DFT results

aqueous Si-N scission with HF as the etching species (Si(CH$_{3}$)$_{3}$-NHSiH$_{3}$ cluster for SiCN), plus 3 explicit H2O, etchant conc. 1 M, proceeding associatively
functional: r2SCAN-D4/SMD//B3LYP-D4
remark: this method missed its lab check; the change with temperature is unreliable; ωB97M-V's Si-N barriers are far below those from measured etch rates
per-bond log10 TST rate (rate in s⁻¹) for 1 M etchant at T = 80 °C: 4.9

C dangling bond (backed by three C) near the interface of SiO2 on diamond(111), 0.8 Å into the diamond from interface 2, total charge 0, reaction: C• + H2 → C-H + H
functional: HSE06
remark: one path at one site in one model; not checked against measurements
formation energy of the initial state from the neutral dangling bond and gas-phase H$_{2}$: 0.75 eV
transition-state energy relative to the isolated neutral dangling bond and gas-phase H$_{2}$: 0.83 eV
FS energy referenced to the separated reactants, neutral dangling bond and gas-phase H$_{2}$: 0.51 eV
reaction energy at infinite separation of reactants and products: 0.04 eV

amorphous HfO2 with 6.7 OH per nm², reaction O-[C3H9Si]* + Hf(NMe2)4 → O-Hf(NMe2)3* + [C3H9Si]NMe2 (Hf(NMe2)4 = tetrakis(dimethylamido)hafnium) at a full inhibitor layer of chlorotrimethylsilane (bound by SiMe3Cl + H* → SiC3H9* + HCl; 2.5 per nm²), less one molecule per cell,, 1.19 nm² cell, gas at 10 Pa
functional: transition-state theory on r2SCAN+rVV10
remark: not checked against measurements; from a constrained structure, not a true saddle; one patch of a glass that a learned potential made; other bonds change too; with estimated vibrations
lg(A/s⁻¹) for the forward reaction of the adsorbed reactant, T = 250 °C: 7.5
log10[k(250 °C)/s⁻¹] for the adsorbed precursor state reacting: -1.6

heavily lanthanum-doped ZnO (P63mc, 2.78% of the zinc replaced, 1.2×10²¹ dopant atoms/cm³), non-SOC calculation, ordered array of neutral impurities, host at its undoped r2SCAN lattice constants
functional: TASK on r2SCAN geometries
remark: not checked against measurements
doped-to-undoped band velocity ratio at the Fermi surface, corrected for supercell band folding: 0.99
unfolded spectral weight at the Fermi level: 94 %
La contribution to the band at the Fermi level: 1.6 %
contribution of the replaced host atom to the band at the Fermi surface before doping: 1.2 %